{"compound": "Ga5FeLa", "space_group": "P4/mmm", "method": "HSE06", "remark": "not the ground state; doubtful", "density of states within about 0.2 eV of the Fermi energy [states/eV per atom]": 0.333, "G_Hill [GPa]": 57.28, "E_VRH [GPa]": 140.9, "second-order elastic constant C11 [GPa]": 169.2, "second-order elastic constant C12 [GPa]": 36.07, "second-order elastic constant C13 [GPa]": 53.50}
{"compound": "InGa4P4Sb", "space_group": "R3m", "system": "+2.25% shear strain between [11-20] and [1-100]", "method": "r²SCAN", "frequency of the lowest Γ-point optical mode (negative values denote imaginary frequencies) [cm-1]": 39.39}
{"compound": "Sc2MgGeO6", "space_group": "P-3m1", "method": "GAM", "frequency of the lowest Γ-point optical mode (negative values denote imaginary frequencies) [cm-1]": 10.95}
{"compound": "InLaTe", "space_group": "P4/nmm", "method": "PBEsol", "second-order elastic constant C33 [GPa]": 77.52, "second-order elastic constant C44 [GPa]": 16.17, "Poisson's ratio from the Hill-averaged bulk and shear moduli": 0.299, "polycrystalline longitudinal sound velocity [km s⁻¹]": 3.477, "transverse wave speed c_T in a polycrystalline solid [km s⁻¹]": 1.860, "Debye temperature from elastic constants [K]": 200.1}
{"compound": "Ti2S2SeTe", "space_group": "P3m1", "method": "rVV10", "formation energy from the elements [eV atom⁻¹]": -1.14}
{"compound": "Zn3NbTi2", "space_group": "P4/mmm", "method": "r²SCAN", "a-axis lattice constant [angstrom]": 2.828, "c [angstrom]": 11.55, "density ρ [g cm⁻³]": 6.912, "average distance from each atom to its closest neighbor [angstrom]": 2.765}
{"compound": "GaGeBi", "space_group": "R-3m", "method": "LDA", "V/N [Å³/atom]": 27.7}
{"compound": "ordered Ge0.25Si0.75", "space_group": "R-3", "system": "uniaxial strain ε = +0.5% along [0001]", "method": "PET-OMAD-S (machine-learned potential)", "V/N [Å³/atom]": 18.6}